Computed values

PBEsol gives InGa2N2As in No. 156 (external pressure of 5 GPa) (remark: without LO-TO splitting) a highest phonon wavenumber at q = 0 (without LO–TO splitting) of 651 cm-1.
r2SCAN gives CaAg2Se2 in No. 164 (remark: without LO-TO splitting) a highest phonon wavenumber at q = 0 (without LO–TO splitting) of 190 cm-1.
PBEsol gives RhCuTe4 in P2/m (-1.6% uniaxial strain along [100]) (remark: without LO-TO splitting) a highest phonon wavenumber at q = 0 (without LO–TO splitting) of 211 cm-1.
r2SCAN gives NiPdIn4 in No. 123 (remark: without LO-TO splitting) a highest phonon wavenumber at q = 0 (without LO–TO splitting) of 183 cm-1.
HISS predicts that BeCdSeTe in No. 25 (under biaxial strain of +1.5% in the (100) plane, other dimensions fixed) (remark: without LO-TO splitting) has a highest phonon wavenumber at q = 0 (without LO–TO splitting) of 463 cm-1.
r2SCAN gives KNaIn2Br4 in No. 10 (remark: without LO-TO splitting) a highest phonon wavenumber at q = 0 (without LO–TO splitting) of 143 cm-1.
PET-OMat-S (machine-learned potential) predicts that germanium(IV) sulfide (GeS2) in No. 122 (ε_biax = +1.5% in the (001) plane) (remark: without LO-TO splitting) has a highest phonon wavenumber at q = 0 (without LO–TO splitting) of 383 cm-1.
HSE06+D3(BJ) predicts that SiSTe in R-3m (+1.5% biaxial strain in the (0001) plane, other dimensions held) (remark: without LO-TO splitting) has a highest phonon wavenumber at q = 0 (without LO–TO splitting) of 440 cm-1.